Simulation summary

Ca4PdS6 [R-3c, rhombohedral] was studied in SevenNet-l3i5+D3(BJ) (machine-learned potential), where its volume equals 20.6 Å^3/atom.